DFT results

The band of the Hf-N stretch of N bonded to two C and Hf (mixed with the rock of CH3 bonded to N; symmetric N-C stretch of CH3 bonded to N; one mode per cell) at the reacting site after the step O-H* + HfCp(NMe2)3 → O-Hf(NMe2)3* + CpH on SiO2(101) (α-cristobalite, 4.9 single silanols/nm²) (cell area 1.6 nm²) was studied in r²SCAN+rVV10 (remark: not checked against measurements; the product may have lower forms), where its infrared intensity (per cell, field normal to the surface) equals 8.7 km/mol.
CdTe:Al (F-43m, N_Al = 9.0×10²⁰ cm⁻³, 6.25% of Cd sites) (periodic dopant array, charge state q = 0, cell fixed to the undoped r2SCAN+rVV10 lattice, no SOC) was studied in LAK on r²SCAN geometries (remark: the same calculation in HSE06 missed its lab check; the sampled k-points may miss some valleys), where its Fermi level above the valence band edge equals 2.437 eV, its rise of the absorption edge equals 1.138 eV, its optical effective mass of the electrons equals 0.371 m_e and its unscreened plasma energy equals 1.83 eV.
Within LDA on r²SCAN+rVV10 geometries, an isolated slab with 6 metal-atom layers built from bulk P21/c Hf0.5Zr0.5O2 in the (001) orientation (Hf/Zr alternating planes, 2×1 cell, bare surfaces, 2 Sc_Hf and 1 V_O per 53 Å² cell, dopants in the surface cation layer of the face whose vacuum level was lower before doping) (remark: the same calculation in r2SCAN+rVV10 missed its lab check) is found to have a segregation energy from the film's middle (negative if favorable) of -0.904 eV per Sc.
Within ωB97M-V//r²SCAN+rVV10, the reaction Zr(DME)* + 4 F* → ZrF4(DME)(g) (DME = 1,2-dimethoxyethane) at the added Zr atom (originally bonded to 6 F) on β-ZrF4(100) plus one ZrF4 formula unit (1.54 nm² surface cell) (remark: not checked against measurements) is found to have a desorption energy of the etch product of 2.99 eV.
An O atom (bonded to 2 Ga and 1 Zn; 3.21 Å from the defect) at an O vacancy holding two H (charge 0; as two H on metals; the missing O was bonded to 2 Ga and 2 Zn; nearest metals Ga at 2.2 Å, Ga at 2.4 Å, Zn at 2.5 Å, Zn at 2.6 Å and Ga at 3.6 Å) in amorphous gallium zinc oxide with an atomic Ga:Zn ratio of 2:1 was studied in DFT (r2SCAN) (remark: not checked against measurements; a learned potential made the glass; with the core hole its sign may differ), where its initial-state O 1s binding-energy shift (relative to its element's mean in the defect-free film) equals 0.17 eV and its initial-state O 1s binding-energy shift (relative to the same atom without the defect) equals 0.39 eV.
Within HSE06 on r²SCAN+rVV10 geometries, an isolated slab with 6 metal-atom layers built from bulk antipolar Pbca Hf0.5Zr0.5O2 in the (100) orientation (indices based on a 10.0 × 5.2 × 5.1 Å unit cell, layered Hf/Zr ordering, 2 adsorbed HF per face, 27 Å² surface cell) (remark: not checked against measurements; sensitive to the arrangement of H; the k-mesh can miss a band edge) is found to have an electron affinity (from the bulk band edge, mean of both faces) of 3.28 eV.
the third intermediate in the aqueous cleavage of the Ge-O bond of Ge(OH)F2-OSiH3 (a cluster model of SiGe's oxide) by acid hydrolysis with H3O⁺ (3 further explicit waters, etchant at 1 mol/L, associative path; at this point: adduct) was studied in B3LYP-D4/C-PCM, where its Ge-O distance (bond to the leaving group) equals 1.994 Å.
the sublimation 1/2 Al2(C11H23NO3)2(Me)2(s) → AlC12H26NO3(g) (C11H23NO3 has SMILES COCCN(CC(C)(C)[O-])CC(C)(C)[O-]) (molecular crystal, sp. gr. P-1, Z(primitive) = 1) was studied in PBE0-D4//rev-vdW-DF2 (remark: the same calculation in rev-vdW-DF2 missed its lab check on differences between like compounds), where its static sublimation energy (no vibrations) equals 174.1 kJ/mol and its sublimation enthalpy at 298 K equals 167.2 kJ/mol.
Within HSE06 on r²SCAN geometries, a Ga atom (bonded to 4 O at 1.81 to 1.87 Å) (the lower in coupling of 2 such) in amorphous gallium zinc oxide with an atomic Ga:Zn ratio of 1:2 (melt-quench model no. 5, without defects) (remark: such values missed their lab check; a learned potential made the glass) is found to have a quadrupole coupling C_Q of ⁷¹Ga of -11.9 MHz.
Within HSE06 + one-dimensional multiphonon theory, V_Ti in rutile (TiO2) (total magnetic moment 1 μB for q = -1 and 0 μB for q = -2, metastable configuration at q = -2) (remark: one charge is never the lowest (negative U); depends on the cell's size; the host also self-traps holes; from an extrapolated curve; near or past the s-wave limit, so it only shows fast capture; such values missed their lab check badly, and real capture can be far faster) is found to have a direct multiphonon capture cross-section at 300 K (hole capture at charge -2) of 1.9e-14 cm², a direct multiphonon capture cross-section at 150 K (hole capture at charge -2) of 3.4e-14 cm², a direct multiphonon capture cross-section at 450 K (hole capture at charge -2) of 1.3e-14 cm², a direct multiphonon capture coefficient at 300 K (hole capture at charge -2) of 1.4e-07 cm³/s and an activation energy of the capture cross-section near 300 K (hole capture at charge -2) of -0.02 eV.
Within rev-vdW-DF2, loss of one H atom from adsorbed AlHF2 to the surface, forming AlF2* and H*, on Al-terminated NiAl(100) is found to have a Al-H distance in the transition state (breaking bond) of 3.37 Å, a magnitude of the transition state's imaginary frequency (rigid slab) of 26 cm-1, a net Bader charge on the adsorbate in the transition state of -1.51 e and a zero-point correction to the forward barrier of -0.02 eV.
Within RPBE, diffusion of silicon in bulk molybdenum (remark: the same calculation in r2SCAN missed its lab check) is found to have an energy of the substitutional Si above the most stable state of Si there of 0.00 eV and an energy of the pair of substitutional Si and a vacancy on Mo sites above the most stable state of Si there of 2.60 eV.
the gas-phase protolysis BCl2CH3 + HCl → BCl3 + CH4 was studied in ωB97X-D3(BJ), where its activation entropy at 298 K and 1 bar (from separated reactants, singlet path) equals -151.1 J/(mol K) and its zero-point contribution to the activation enthalpy (from separated reactants, singlet path) equals 1.4 kJ/mol.
interstitial Cl in amorphous In-Ga-Zn oxide (In:Ga:Zn = 2:1:1) (mean over sites) was studied in HSE06 (relaxed in HSE06) + transition-state theory with r²SCAN prefactors (remark: a learned potential made the glass; not checked against measurements; a lower hop is often missed; one hop doesn't show how mobile it is), where its log10 of the lowest-barrier hop's rate per second (charge -1, Cl moves to another place, at 100 °C) equals -8.7, its log10 of the lowest-barrier hop's rate per second (charge -1, Cl moves to another place, at 250 °C) equals -2.4 and its log10 of the lowest-barrier hop's rate per second (charge -1, Cl moves to another place, at 400 °C) equals 1.2.
Within RPBE//rev-vdW-DF2, NH2NH adsorbed on Ir(211) precovered with 1.6 (EtCp) per nm² (1.82 nm² cell) (remark: the same calculation in rev-vdW-DF2 missed its lab check on clean surfaces; the clean surface's cell may differ in width) is found to have a change in adsorption energy from the clean surface (positive if weaker) of 0.18 eV.
Within DFT (r2SCAN), a freestanding 3.99 nm (110) film of cubic Nb (space group Im-3m, #229) (decomposed using atomic-sphere projections, conduction along [1-1-1] at 300 K, film of 17 atomic planes) (remark: a lower magnetic state may have been missed) is found to have a share of the ballistic conductance carried by surface states (over 75% of their weight within 5 Å of the surface) of 2 %.
Within hybrid DFT (HSE06), Ga on Al's site next to a vacancy of O in theta-Al2O3 (space group C2/m) (in its lowest form at each charge) (remark: the supercell may bias an open shell's anisotropy; not checked against measurements) is found to have a lowest principal value of the elastic dipole (positive if it expands the crystal) (charge -1, Fermi level at the valence band top) of -3.1 eV, a middle principal value of the elastic dipole (positive if it expands the crystal) (charge -1, Fermi level at the valence band top) of 5.6 eV and a highest principal value of the elastic dipole (positive if it expands the crystal) (charge -1, Fermi level at the valence band top) of 8.2 eV.
Within LAK on r²SCAN geometries, Mn-substituted ZnO (P63mc, Zn-site dopant fraction 6.25%, dopant concentration 2.6×10²¹ cm⁻³) (non-SOC calculation, ordered array of neutral impurities, host at its undoped r2SCAN lattice constants) (remark: not checked against measurements) is found to have a dopant scattering potential for electrons (rms matrix element times cell volume, between states 0.60 Å⁻¹ apart and 1.05 eV from the band edge) of 23 eV Å³.
SiH3N(CH3)2 on a ScSi(010) surface terminated by both Sc and Si atoms (indexed with c < a < b) was studied in rev-vdW-DF2 (remark: this method missed its lab check on binding energies; some starts fell apart, so it may be short-lived), where its harmonic free energy of adsorption at 10 Pa (200 °C) equals -0.31 eV, its harmonic free energy of adsorption at 10 Pa (300 °C) equals -0.01 eV and its harmonic free energy of adsorption at 10 Pa (400 °C) equals 0.28 eV.
An In atom (bonded to 6 O; 3.03 Å from the defect) at an O vacancy with one H 3.4 Å away (charge -1; as H on metal; the missing O was bonded to 3 In and 1 Zn; the metals nearest to the vacant site are Zn at 1.6 Å, In at 1.9 Å, In at 1.9 Å, In at 2.8 Å and In at 3.4 Å) in amorphous In-Zn oxide (In:Zn = 1:1) was studied in HSE06 on r²SCAN geometries (remark: such values missed their lab check, which had only other elements; a learned potential made the glass; it may ionize in a larger cell; metals trap two of the electrons, and in HSE06 such forms are almost never as stable as charge +1), where its quadrupole coupling C_Q of ¹¹⁵In equals 240 MHz.
An O atom (neighbours Ga at 1.81 Å (which has 4 O), Ga at 1.94 Å (5 O), In at 2.29 Å (6 O), In at 2.29 Å (6 O)) in amorphous InGaZnO4 quenched at 3 K/ps (sample 8, generated by quenching, no defect introduced, smeared by 1 eV, energy axis anchored to the peak position measured for ZnO) was studied in r²SCAN with a full core hole (remark: such values missed their lab check; a learned potential made the glass), where its onset of the O K-edge absorption (where the cross-section reaches 0.25 Mb) equals 532.61 eV, its centroid of the O K-edge absorption (over 528 to 548 eV) equals 538.97 eV, its peak energy of the O K-edge absorption (1st of 2 peaks) equals 534.3 eV and its peak energy of the O K-edge absorption (2nd of 2 peaks) equals 537.8 eV.
Within PBEsol ΔSCF on r²SCAN+rVV10 geometries, an O atom (bonded to C) of intact adsorbed CO on bare Ge(100), with buckled dimers (p(2×2)) (coverage 0.78 per nm²) (remark: less sure, as electrons probably drifted into a level that the hole pulls down) is found to have a core-level O 1s binding energy (from the vacuum level of the adsorbate-free surface, calibrated to one measured line) of 538.14 eV.
Within RPBE on rescaled r²SCAN geometries, a freestanding 0.68 nm (11-20) film of hexagonal Ru (space group P63/mmc, #194) (slab of 5 atomic layers, ordered N adlayer (5 atoms/nm²) on the top surface, 300 K, transport along [0001]) (remark: not checked against measurements; functionals differ widely on its moments) is found to have a ballistic conductance per width (Fermi level shifted by -0.2 eV) of 9.10 G₀/nm, a ballistic conductance per width (Fermi level shifted by -0.1 eV) of 8.75 G₀/nm, a ballistic conductance per width (Fermi level shifted by +0.1 eV) of 8.62 G₀/nm and a ballistic conductance per width (Fermi level shifted by +0.2 eV) of 8.14 G₀/nm.
Within HSE06 + one-dimensional multiphonon theory, C_i in 3C-SiC (space group F-43m, #216) (net spin moment: 0 μB for charge +2, 1 μB for charge +1) (remark: from an extrapolated curve; other routes probably dominate; such values missed their lab check badly, and real capture can be far faster) is found to have a direct multiphonon capture cross-section at 300 K (electron capture at charge +2) of 5.5e-19 cm², a direct multiphonon capture cross-section at 150 K (electron capture at charge +2) of 8.1e-19 cm², a direct multiphonon capture cross-section at 450 K (electron capture at charge +2) of 5.5e-19 cm², a direct multiphonon capture coefficient at 300 K (electron capture at charge +2) of 1.1e-11 cm³/s and an activation energy of the capture cross-section near 300 K (electron capture at charge +2) of -0.01 eV.